First-principles data

At the TASK level, SnZrCl6 (R-3, No. 148) shows a calculated largest spacing between adjacent energy levels near the Fermi level of 3.196 eV and a calculated gap between the highest occupied and lowest unoccupied levels of 3.196 eV. At the HSE06 level, the (11-20) surface of Ge5Si4C (R3m) (7.6 Å film) shows a conduction band minimum below the vacuum level of 4.59 eV. At the HSE06 level, In4GaAl3N8 (Pm) shows a calculated largest spacing between adjacent energy levels near the Fermi level of 2.070 eV and a calculated gap between the highest occupied and lowest unoccupied levels of 2.070 eV. At the MS-PBEl level, a (100) film of LaIrGeN (about 10 Å thick (on the ordered crystal's own axes)) shows an electron work function of 3.20 eV. At the optB88-vdW level, MnNi5 (P-62m) shows a net spin moment of 1.01 μB/atom. At the LDA level, In6Al3GaP10 (C2, No. 5) (remark: doubtful: it includes the strain energy of another functional's geometry) shows a ΔE_mix vs. I-4m2 In3Ga2P5 and I-4m2 In3Al2P5 of 0.707 meV/atom. According to HSE06, InGa3AsPSb2 (I2_12_12_1, No. 24) has a ΔE_mix vs. P-4m2 InGa3P2Sb2 and P-4m2 InGa3As2Sb2 of 0.052 meV/atom. At the HSE06 level, molybdenum-site vanadium in TiMo2AlC2 (P6_3/mmc, No. 194) (doped with 6.25% vanadium) (remark: doubtful: the average over energy may be far from the value at the Fermi level itself, and can even change the other way) shows a DOS within ~0.4 eV of E_F of 0.352 states/eV per atom. According to rMS-RPBEl, the (100) face of RuRh4Pt4 (I4/mmm, No. 139) (16.3 Å thick film) (remark: doubtful: it includes the strain energy of another functional's geometry) has a surface energy of 2.37 J/m². According to r2SCAN, a neutral vacancy on the sodium sublattice (next to 2 F and 5 O) in Na2SVO4F3 (P-1, No. 2) (supercell of 44 atoms) has an average outward relaxation of the first-neighbor shell around the defect of 0.104 Å and a maximum atomic displacement in the host lattice of 0.319 Å. At the r2SCAN+D3(BJ) level, sulfur-site phosphorus (site 2 of 5) in Nb2W2S5Se3 (Pm, No. 6) (substituted fraction x = 1/10) shows a lattice parameter a of 5.744 Å, a lattice parameter b of 3.312 Å, a lattice constant c of 12.44 Å, an average of the 3 shortest interatomic distances from the doping site of 2.408 Å and a volume change per atom of 0.276 %. According to r2SCAN, yttrium-site titanium in Ba3YSb3 (C2/c, No. 15) (substituted fraction x = 1/4) has a net magnetic moment of the simulation cell (spin only) of 1 μ_B and a maximum local spin moment of 1.047 μ_B. At the r2SCAN+SOC level, a neutral vacancy on the rhodium sublattice in Y5Rh2Au (Fmmm, No. 69) (supercell size: 32 atoms, reference: pure elements) (remark: doubtful: it includes the strain energy of another functional's geometry) shows an energy of formation of 2.54 eV. At the HSE06 level, a neutral carbon-on-nitrogen antisite in AgNCO (R-3, No. 148) (supercell of 24 atoms) shows a calculated largest spacing between adjacent energy levels near the Fermi level of 2.161 eV, a calculated gap between the highest occupied and lowest unoccupied levels of 1.383 eV, a net magnetic moment of the simulation cell (spin only) of 1 μ_B and a maximum local spin moment of 0.203 μ_B. At the HSE06 level, the (100) surface of Ni3Cu (Imm2) (3.7 Å film) shows a calculated E_g of 0.00 eV. According to HSE06, the (010) face of SrAgBiSe3 (P2_1/m, No. 11) (10.4 Å thick film) has a calculated minimum vertical band gap of 2.171 eV. According to HSE06, Pd substituting for Pt (9-fold site) in HfPtAl (P-62c) (1 in 12) has a substitution energy of 0.85 eV. At the HISS level, the (11-20) face of RhAl3S6 (R-3, No. 148) (12.0 Å thick film) shows a calculated minimum vertical band gap of 2.117 eV. According to PBEsol, a film with its surfaces parallel to the (100) planes of HfNb2Si2 (approximately 10 Å thick, indexed in the unit cell of the ordered structure) has a lattice parameter a of 3.463 Å, a lattice parameter b of 6.823 Å, a mean nearest-neighbor separation of 2.550 Å and a thickness d from the bottommost to the topmost atom of 8.719 Å. At the r2SCAN+SOC level, a neutral vacancy on the gallium sublattice in Nb3GaC (Cmcm, No. 63) (supercell of 30 atoms) shows a DOS within ~0.4 eV of E_F of 0.508 states/eV per atom. At the PBEsol level, Y6MnAs2 (P-62m, No. 189) shows an atomic volume of 24.0 Å³/atom. At the LDA level, neutral carbon in an interstitial position in V15Ru (Pm-3m, No. 221) (Ru-rich limit, 32-atom supercell) (remark: doubtful: it includes the strain energy of another functional's geometry) shows an energy of formation of -1.07 eV. According to HISS, the (11-20) face of Ga3BN3P (P3m1, No. 156) (4.8 Å thick film) has a calculated E_g of 2.48 eV. At the HSE06 level, the (110) surface of Sr5CaZn4 (P4/mmm) (10.9 Å film) (remark: doubtful: it includes the strain energy of another functional's geometry) shows a surface energy of 0.51 J/m².